With r2SCAN, we obtain for ZrGa2Al (space group I4/mmm, No. 139) a density of 6.30 g/cm3, a cohesion energy of 4.24 eV/atom and a DOS(E_F) of 0.24 per eV per atom. Calculations on PdInGa (space group F-43m, No. 216) with PBEsol yield a density of 8.31 g/cm3 and a DOS(E_F) of 0.38 per eV per atom. Calculations on Np2N2Se (space group P-3m1, No. 164) with r2SCAN yield a density of 10.83 g/cm3, an energy above the convex hull of competing phases of -116 meV atom⁻¹ and a cohesion energy of 5.95 eV/atom. With PBE, we obtain for LaRh2In (space group Fm-3m, No. 225) a density of 9.53 g/cm3, an energy above the convex hull of competing phases of 60 meV atom⁻¹, a cohesion energy of 5.06 eV/atom and a DOS(E_F) of 0.52 per eV per atom. Calculations on ThPt3B2 (space group P6/mmm, No. 191) with r2SCAN+rVV10 yield a density of 15.94 g/cm3, a cohesion energy of 6.74 eV/atom and a DOS(E_F) of 0.766 per eV per atom. Calculations on AcOSe (space group Cmce, No. 64) with r2SCAN yield a density of 7.72 g/cm3, an energy above the convex hull of competing phases of 16 meV atom⁻¹ and a cohesion energy of 5.79 eV/atom. Calculations on beryllium chromate (space group I-4, No. 82) with r2SCAN+rVV10 yield a density of 2.55 g/cm3, an energy above the convex hull of competing phases of 20 meV atom⁻¹ and a cohesion energy of 5.29 eV/atom. Calculations on PtTeS (space group P3m1, No. 156) with r2SCAN+D4 yield a density of 9.31 g/cm3, an energy above the convex hull of competing phases of 56 meV atom⁻¹ and a DOS(E_F) of 0.21 per eV per atom. In the lab, InS (Pnnm) shows a density of 5.18 g/cm³. Calculations on orthorhombic indium monosulfide (space group Pnnm, No. 58) with r2SCAN+rVV10 yield a density of 5.15 g/cm3, an energy above the convex hull of competing phases of -35 meV atom⁻¹ and a cohesion energy of 3.57 eV/atom. Calculations on TaRhTe2 (space group P3m1, No. 156) with r2SCAN+rVV10 yield a density of 8.68 g/cm3, an energy above the convex hull of competing phases of 22 meV atom⁻¹ and a cohesion energy of 5.27 eV/atom. Calculations on KTa3SnSb4 (space group P6/mmm, No. 191) with r2SCAN+rVV10 yield a density of 7.64 g/cm3, an energy above the convex hull of competing phases of 55 meV atom⁻¹, a cohesion energy of 4.74 eV/atom and a DOS(E_F) of 0.23 per eV per atom. In experiments on Si (Fd-3m), the density is 2.33 g/cm³ (bulk) and the cohesive energy is 108.9 kcal/mol (diamond, atomization energy). Calculations on silicon-I with r2SCAN yield a density of 2.31 g/cm3, an energy above the convex hull of competing phases of 0 meV atom⁻¹ and a cohesion energy of 4.67 eV/atom. Calculations on Na2SnCl6 (space group R-3) with r2SCAN+rVV10 yield a density of 2.76 g/cm3 and a cohesion energy of 3.15 eV/atom. Calculations on LiGeBO4 (space group I-4, No. 82) with r2SCAN+rVV10 yield a density of 3.71 g/cm3, an energy above the convex hull of competing phases of 5 meV atom⁻¹ and a cohesion energy of 5.64 eV/atom. With r2SCAN, we obtain for K2VO2(PO4) (space group P2_12_12, No. 18) a density of 2.72 g/cm3, an energy above the convex hull of competing phases of 18 meV atom⁻¹ and a cohesion energy of 5.18 eV/atom. In the lab, ZnSO4 (Pnma) shows a cohesive energy of 2389 kJ/mol (standard enthalpy of atomisation at 298 K). In the lab, ZnSO4 (zinkosite, Pnma) shows a density of 3.883 g/cm³ (298 K). With r2SCAN+rVV10, we obtain for zinc sulfate (space group Cmcm, No. 63) a density of 4.11 g/cm3, an energy above the convex hull of competing phases of -65 meV atom⁻¹ and a cohesion energy of 4.31 eV/atom. With r2SCAN+rVV10, we obtain for rubidium zirconate (space group Cmcm, No. 63) a density of 4.47 g/cm3 and a cohesion energy of 5.41 eV/atom. Calculations on RhIrCu2 (space group R3m, No. 160) with r2SCAN yield a density of 13.53 g/cm3, a cohesion energy of 5.04 eV/atom and a DOS(E_F) of 0.828 per eV per atom. With PBEsol, we obtain for TmAlO3 (space group P6_3/mmc, No. 194) a density of 7.18 g/cm3. With r2SCAN, we obtain for B4AsP3 (space group I-42m) a density of 3.61 g/cm3, an energy above the convex hull of competing phases of 13 meV atom⁻¹ and a cohesion energy of 5.11 eV/atom. Calculations on Sr2Pd2In (space group C2/c, No. 15) with r2SCAN yield a density of 6.50 g/cm3, an energy above the convex hull of competing phases of -37 meV atom⁻¹, a cohesion energy of 3.55 eV/atom and a DOS(E_F) of 0.31 per eV per atom. With r2SCAN, we obtain for CsBa2Pb3F11 (space group Cm, No. 8) a density of 5.86 g/cm3, an energy above the convex hull of competing phases of 25 meV atom⁻¹ and a cohesion energy of 4.50 eV/atom. With r2SCAN, we obtain for Zr3Cu4Ge4 (space group Immm, No. 71) a density of 7.86 g/cm3, an energy above the convex hull of competing phases of 11 meV atom⁻¹, a cohesion energy of 4.90 eV/atom and a DOS(E_F) of 0.44 per eV per atom. Calculations on KCuSc2Te4 (space group Cmcm, No. 63) with r2SCAN+rVV10 yield a density of 5.19 g/cm3, an energy above the convex hull of competing phases of 29 meV atom⁻¹ and a cohesion energy of 4.11 eV/atom. With r2SCAN, we obtain for BaUSi2O8 (space group Cmcm, No. 63) a density of 5.19 g/cm3, an energy above the convex hull of competing phases of 6 meV atom⁻¹ and a cohesion energy of 6.52 eV/atom. Calculations on Ni24Si8C (space group P4/mmm, No. 123) (spin-unpolarized) with r2SCAN yield a density of 8.01 g/cm3, a cohesion energy of 5.08 eV/atom and a DOS(E_F) of 0.47 per eV per atom. Calculations on RaSrO2 (space group Fd-3m) with r2SCAN yield a density of 7.11 g/cm3, an energy above the convex hull of competing phases of 50 meV atom⁻¹ and a cohesion energy of 4.94 eV/atom. Calculations on BiCuO2 (space group C2/c) with r2SCAN+rVV10 yield a density of 7.42 g/cm3, an energy above the convex hull of competing phases of 142 meV atom⁻¹ and a cohesion energy of 4.02 eV/atom. Calculations on CuMgGaCl6 (space group Cc) with r2SCAN yield a density of 1.82 g/cm3 and a cohesion energy of 3.20 eV/atom. Calculations on MgRh2Ge (space group Pnma, No. 62) with r2SCAN yield a density of 8.38 g/cm3, an energy above the convex hull of competing phases of 94 meV atom⁻¹, a cohesion energy of 4.66 eV/atom and a DOS(E_F) of 0.48 per eV per atom. In the lab, Ca2P2O7 (P21/c) shows a density of 2.947 g/cm³ (α, 295.65 K). With r2SCAN, we obtain for Ca2P2O7 (space group P21/c) a density of 2.95 g/cm3, an energy above the convex hull of competing phases of 6 meV atom⁻¹ and a cohesion energy of 5.80 eV/atom. Calculations on BaSiN2 (space group Cmce) with r2SCAN yield a density of 5.27 g/cm3, an energy above the convex hull of competing phases of -133 meV atom⁻¹ and a cohesion energy of 5.44 eV/atom.